Q: What does DFT-PBEsol give for AgAuSn in R3̄m, rhombohedral?
A: The lowest optical phonon at the zone centre (negative if imaginary) is 35.11 cm⁻¹.